Formula	System	Theory	⟨v$_{F}$⟩ [×10⁵ m/s]
CsCl-type HfOs	r2SCAN structure	hybrid DFT (HSE06)	9.01